Calculated properties

* reactant complex of the gas-phase protolysis Al(N(CH₃)₂)3 + CH₃SH → Al(N(CH₃)₂)2(CH₃S) + HN(CH₃)₂, calculated as a singlet: ωB97X-D3(BJ) H-N distance (bond that the reaction forms) 3.28 Å, H-N Mayer bond order (bond that the reaction forms) 0.00
* saddle point (TS) located for the gas-phase silylation Sb(N(CH₃)₂)3 + SiH₄ → Sb(N(CH₃)₂)2(SiH₃) + HN(CH₃)₂, along the singlet reaction coordinate: ωB97X-D3(BJ) H-N distance (forming bond) 1.24 Å, H-N Mayer bond order (forming bond) 0.43